Calculations on In2AlAs2Sb in Imm2, orthorhombic with LDA yield a formation energy of -0.19 eV per atom.
Calculations on alpha-NiS in P63/mmc with PET-OMat-S (machine-learned potential) yield a formation energy of -0.28 eV per atom. As measured, NiS (P63/mmc) has a formation enthalpy of -92.8 kJ/mol (NiAs type, 298 K).
With PBE, we obtain for ordered K0.75Li0.25Ge in Pnma, orthorhombic (remark: doubtful: it includes the strain energy of another functional's geometry) a formation energy of -0.30 eV per atom.
With r²SCAN+D3(BJ), we obtain for BiSb3Se4Te2 in Pm, monoclinic a formation energy of -0.24 eV per atom.
With r2SCAN, we obtain for KNaLi6Pb2O8 in P1 a formation energy of -1.67 eV per atom.
With r²SCAN+rVV10, we obtain for HfGe2 in Cmcm (remark: doubtful: it includes the strain energy of another functional's geometry) a formation energy of -0.50 eV per atom.
With PBEsol, we obtain for Hf2PbSi3N8 in C2 (remark: doubtful) a formation energy of -0.87 eV per atom.
Calculations on TiMoN2 in P-3m1 with PBE (remark: doubtful: it includes the strain energy of another functional's geometry) yield a formation energy of -0.95 eV per atom.
With PET-MAD-S 1.6 (machine-learned potential), we obtain for Zr2Al in I4/mcm a formation energy of -0.37 eV per atom.
With r²SCAN+D3(BJ), we obtain for a sheet of In2TeSe in C2/m (1 layer) a formation energy of -0.40 eV per atom.
Calculations on MgCdSi2As4 in I-4, tetragonal with PET-MAD-S 1.6 (machine-learned potential) yield a formation energy of -0.30 eV per atom.
With LDA, we obtain for a nanosheet of TaMoSe4 in C2/m, monoclinic (1 layer thick) (remark: doubtful: it includes the strain energy of another functional's geometry) a formation energy of -0.66 eV per atom.
Calculations on 3R-MoSSe in R3m, rhombohedral with r2SCAN (remark: doubtful: it includes the strain energy of another functional's geometry) yield a formation energy of -0.84 eV per atom.
With r2SCAN, we obtain for SnPb3Se4 in Pm-3m, cubic a formation energy of -0.61 eV per atom.
With PBE+D3(BJ), we obtain for a nanosheet of Sn3SSe5 in R3, rhombohedral (1 layer thick) a formation energy of -0.31 eV per atom.
With PBE, we obtain for Si3CGe2 in Imm2 a formation energy of 0.18 eV per atom.